DFT results

[rev-vdW-DF2] reaction C5H6* → C5H5* + H* on the Al-terminated NiAl(100) surface (remark: not checked against measurements): ΔE_rxn (species adsorbed separately) = -0.10 eV
[RPBE] lone Zr adatom at a square-microfaceted A step on Pd(111) (remark: the same calculation in r2SCAN+rVV10 missed its lab check on metal adatoms; the adatom is metastable, as it's lower once it enters or rearranges the surface; the slab's magnetism may be an artefact): E_ads(step foot) relative to the gas-phase atom (negative = exothermic) = -7.886 eV
[LDA on r2SCAN+rVV10 geometries] N impurity replacing O at the 180° DW on (010) in the polar o-phase (Pca2_1) of ZrO2, wall without tetragonal-mode reversal or polar-layer shift, one q = -1 defect per 54 Å² of wall, located at (0.25, 0.25, 0.25) in the non-polar parent cell, 4-fold O site (remark: not checked against measurements; uncorrected for its images' field, which can attract the wall): binding energy between defect and domain wall, E_b > 0 for attraction = -0.001 eV, abs(ΔE) between the two domains = 0.002 eV
[rev-vdW-DF2//r2SCAN+rVV10] clean Ir(100) surface after uptake of 10.2 F atoms/nm², reaction HF(g) → F(surface) + 1/2 H2(g), 1.18 nm^2 surface supercell (remark: r2SCAN+rVV10 missed its lab check): integral reaction energy at this coverage, averaged from zero coverage = 0.15 eV
[rev-vdW-DF2] the reaction Zr(CH3CH(CH2)CH3)CpCl2* → Zr(CH3C(CH2)CH3)CpCl2* + H* on Al-terminated D023-ZrAl3(110) (remark: the barrier may be too low, as DFT didn't follow the whole path): C-H bond length in the transition state (breaking bond) = 1.71 Å, TS imaginary mode frequency with a frozen slab (absolute value) = 495 cm⁻¹, net atomic Bader charges summed over the adsorbate in the transition state = -0.93 e, E_ZPE(TS) − E_ZPE(IS) = -0.14 eV
[optB88-vdW//rev-vdW-DF2] TiBr4(a) → TiBr3(a) + Br(a) on Al-terminated Al3Ti(110) predosed to a coverage of 17.1 H atoms/nm², cell cross-section 1.4 nm^2 (remark: the same calculation in rev-vdW-DF2 missed its lab check on clean surfaces' barriers; the layer rearranges into a higher form than its reference, and a lower one may exist; the search may have missed a lower arrangement of the layer): activation barrier relative to the adsorbed reactant = 0.59 eV
[ωB97M-V/C-PCM//B3LYP-D4] neutral Sn–O bond hydrolysis in Sn(OH)3–OSn(OH)3 (SnO2 cluster model) in water, hydrolysis in pure water, 4 additional explicit water molecules (remark: this method missed its lab check; the metal has fewer neighbors than in many solids, so may react far more easily than its film; the metal may hold too few waters; ωB97M-V's barriers on metals are below measured ones; forms with a further bridge, which can be much lower, were left out): log₁₀(k_TST/s⁻¹) per bond (pure H₂O, 25 °C) = 4.3
[LAK on r2SCAN geometries] F-43m phase of GaSb with S-for-Sb substitution at 6.25% of the Sb positions (doping level 1.1×10²¹ cm⁻³), ordered doping with neutral centers, lattice parameters constrained to undoped r2SCAN+rVV10 values, excluding spin-orbit coupling (remark: not checked against measurements; the band is ill-defined at some k-points; the mass is rough, as the band is strongly mixed): zone-folding-corrected Fermi velocity ratio v_F(doped)/v_F(undoped band) = 0.89
[ωB97M-V/C-PCM//B3LYP-D4] aqueous hydrolysis, with H3PO4 assisting, of the Si-O bond joining Si(CH2Cl)(CH3)2 and OSiH3 in a silylated-oxide or low-k-film cluster model, adduct-free direct pathway, 1 M etchant, 3 added explicit waters (remark: this method missed its lab check): Gibbs free energy of association of the separated reactants into the reactant complex at 25 °C = 30.0 kJ mol⁻¹, Gibbs free energy of the transition state (Si–O formation, Si–O cleavage and 4 H transfers) relative to the separated reactants at 25 °C = 118.5 kJ mol⁻¹, ΔG_PC relative to isolated reactants (T = 25 °C) = 39.8 kJ mol⁻¹
[RPBE//r2SCAN+rVV10] clean ZrN(100) surface after uptake of 7.2 Br atoms/nm², removal of one surface atom as ZrBr4(g), 0.84 nm^2 surface supercell (remark: not checked against measurements; an upper bound): removal energy at the easiest site found, with any ligands taken from the surface = 1.65 eV
[DFT (r2SCAN)] Ge (Fd-3m, no. 227), Ag on an interstitial site at the Shockley partial with a 90° angle between Burgers vector and dislocation line, Burgers vector 1/6⟨112⟩, line along ⟨110⟩, glide plane (111), core structure: glide set, with the double-period reconstruction, one defect per 16.1 Å of line (remark: this method missed its lab check in Si): E_b to the dislocation (E_b > 0 attractive), E_F − E_VBM = 0.02 eV = 0.96 eV, E_b to the dislocation (E_b > 0 attractive), E_F − E_VBM = 0.24 eV = 0.96 eV
[DFT (r2SCAN)] vacant O site with NH introduced, near the interface of amorphous HfO2 on amorphous In2O3, 1.3 Å deep in a-In2O3, measured from interface 1 (remark: one site in one model; the passivant doesn't stay bonded at the defect; the defect moves or rebonds away from this site; its depth differs with its charge; this method missed its lab check): O–H interatomic distance, q = +6 = 0.996 Å, harmonic-approximation O-H stretch wavenumber ν̃ at q = +6 = 3065 cm⁻¹, O-H stretching-mode wavenumber including anharmonicity, charge state +6 = 2648 cm⁻¹, harmonic O-D bond-stretching wavenumber, charge state q = +6 = 2231 cm⁻¹, anharmonic O-D LVM wavenumber, q = +6 = 2017 cm⁻¹
[BEEF-vdW on rev-vdW-DF2 geometries] bare Mo(110), ordered monolayer of the thiol C6H6S (R-SH → RS* + ½ H2, R = phenyl) (remark: this kind of calculation missed its lab check; at one density or more, a ring has leant over, and binds through its carbons): packing density with the lowest energy per molecule among 3.58, 4.09 and 4.77 = 4.77 molecules/nm²
[hybrid DFT (HSE06)] wurtzite GaN, Al-on-Ga substitution next to a F-on-N substitution (Al_{Ga}–F_{N}), charge +1, spin 1/2, about Cs symmetry, nucleus: N with 4 Ga at 1.94 Å, 1.94 Å from the atom with the most spin (remark: this charge is never the stable one): l = 1 component of the spin population in the atom's PAW sphere = 0.046 electrons
[DD-r2SCAN] HfSiO4 (I41/amd, no. 141), Ni-on-Hf substitution (Ni_{Hf}), spin state with total moment 2 μB for defect charge -2 and 1 μB for defect charge -3 (remark: such values missed their lab check): E_opt (vertical), electron photoionization to the conduction band from charge -3 = 1.78 eV, photon energy of vertical emission on hole capture at charge -3, if radiative = 6.80 eV
[RPBE//rev-vdW-DF2] CoCl2(ad) → CoCl(ad) + Cl(ad) on Al/Co-terminated CoAl(110) precovered with CH3 at 6.6 × 10¹⁴ cm⁻², cell cross-section 0.91 nm^2 (remark: the layer rearranges into a higher form than its reference, and a lower one may exist): activation barrier relative to the adsorbed reactant = 0.72 eV
[harmonic transition-state theory on rev-vdW-DF2] reaction Sc(Me-amd)Cp2* → Sc(cyclo[CCHCHCHCH])(Me-amd)(Cp)* + H* on Al/Sc-terminated Al3Sc(111) precovered with 6.9 CH3 per nm², 2.03 nm² cell, Me-amd: N,N'-dimethylacetamidinate (remark: this method missed its lab check on clean surfaces' barriers; may be too fast, as any rise to the separated fragments isn't counted): lg(k_fwd/s⁻¹) at 200 °C = -6.2, lg(k_fwd/s⁻¹) at 300 °C = -2.9, lg(k_fwd/s⁻¹) at 400 °C = -0.5, log10(s_r) at 300 °C, with s_r the reactive sticking coefficient without blocking by the layer = -16.4
[DFT-PBEsol] cadmium selenide (CdSe) (F-43m, no. 216), tensile axis ∥ [100], all other σ_ij = 0 (remark: the same calculation in r2SCAN missed its lab check; in r2SCAN an instability sets in before the peak): ideal strength in tension (first peak of the true stress vs. strain curve) = 16.9 GPa
[rev-vdW-DF2//r2SCAN+rVV10] clean InP(110) surface after uptake of 8.2 I atoms/nm², 1.47 nm^2 surface supercell (remark: a rebuilt layer, which a real surface needn't reach; r2SCAN+rVV10 missed its lab check on level shifts): surface-modification-induced change in vacuum level relative to the electrostatic potential at the slab center = 1.44 eV
[rev-vdW-DF2] adsorbate-free RuO2(110), ordered monolayer of the sulfonic acid C4H10O3S (R-SO3H → RSO3* + H*, R = butyl, H* on a surface anion), 3.4 molecules/nm², 2 per cell (remark: this kind of calculation missed its lab check; r2SCAN+rVV10's magnetism here may be an artefact; such tilts were far too large; without spin, though the layer may be magnetic): mean θ_tilt (tail axis to surface normal) = 42.5 deg
[PBEsol ΔSCF on r2SCAN+rVV10 geometries] β-Si3N4(0001) with 6.0 NH2 and 6.0 NH per nm², N atom (in C6H18N3Zr; bonded to 2 C and Zr; one of 2 alike) of the adsorbed product of the step N-Zr(NEtMe)3* + NH3 → N-Zr(NH2)(NEtMe)2* + HNEtMe (earlier: Zr(NEtMe)4 binds at N-H and loses NEtMe as HNEtMe), coverage 0.67 per nm² (remark: not checked against measurements; the product may have lower forms): N 1s binding energy shift relative to N bonded to 2 C and Zr in gas-phase TEMAZ = -1.56 eV
[optB88-vdW//rev-vdW-DF2] the reaction CH2CCH2* → CH2CCH* + H* on Hf/N-terminated HfN(100) (remark: the same calculation in rev-vdW-DF2 missed its lab check): activation barrier relative to the adsorbed reactant = 1.16 eV, transition-state energy relative to the gas-phase reactant = -1.00 eV
[DFT (r2SCAN)] SiC (F-43m), in compression along [110], other stresses relaxed: volumetric strain (expansion positive) under 0.8% compressive strain = -0.6 %, volumetric strain (expansion positive) under 2% compressive strain = -1.5 %, volumetric strain (expansion positive) under 4% compressive strain = -3.0 %, volumetric strain (expansion positive) under 6% compressive strain = -4.5 %, volumetric strain (expansion positive) under 8% compressive strain = -6.1 %, volumetric strain (expansion positive) under 10% compressive strain = -7.8 %
[DFT (r2SCAN)] molybdenum silicide (Mo3Si) (Pm-3n, no. 223), Y diffusion via vacancies, substituting for Mo, as a complex with a vacant Mo site: Q_B(Y, TS) from Bader charge analysis = 1.26 e, m_Y at the TS = 0 μB, transition-state relaxation volume = 7.2 Å³, d_min(Y-Mo) at the TS = 2.52 Å, d_min(Y-Si) at the TS = 2.78 Å